DFT results

Calculations on MoIrGe in F-43m with PET-MAD-S 1.6 (machine-learned potential) yield a vL (polycrystal) of 4.418 km s⁻¹, a transverse elastic wave velocity in the polycrystal of 1.950 km s⁻¹ and a Debye temperature derived from elastic moduli of 253.7 K.
Calculations on Hf6MoW2Pd3 in Cmmm with DFT (PBEsol) (remark: doubtful: it relaxed to a cell whose proportions differ from the given one's by over 8%) yield a vL (polycrystal) of 4.228 km s⁻¹, a transverse elastic wave velocity in the polycrystal of 2.106 km s⁻¹ and a Debye temperature derived from elastic moduli of 269.9 K.
Calculations on Ir5RhSi4 in C2/m, no. 12 with DFT (PBEsol) yield a vL (polycrystal) of 5.402 km s⁻¹, a transverse elastic wave velocity in the polycrystal of 2.825 km s⁻¹ and a Debye temperature derived from elastic moduli of 390.9 K.
Calculations on MgPtTe in F-43m with PET-MAD-S 1.6 (machine-learned potential) yield a vL (polycrystal) of 3.805 km s⁻¹, a transverse elastic wave velocity in the polycrystal of 1.774 km s⁻¹ and a Debye temperature derived from elastic moduli of 213.5 K.